Simulation summary

When an F atom (bonded to Si; one of 2 alike) of intact adsorbed SiF4 on clean α-Al2O3(0001) slab (surface concentration Γ = 0.73 nm⁻²) is calculated with r2SCAN ΔSCF on r2SCAN+rVV10 geometries (remark: its lab check passed, but had no case like this; partly dissociated, with a bond stretched by over 18%; a bond of the surface opens), the F 1s core-electron binding energy (CEBE) from the adsorbate-free substrate's vacuum level on a scale anchored to one measured line is 692.24 eV.